DFT results

crystal & space group & theory & me*[010] [m_e] & conduction-band effective mass along a [m_e] & electron effective mass along the c axis [m_e] \\
\hline
CoH3Sc & Cmcm & DFT (r2SCAN) & 0.54 & 0.62 & 1.2 \\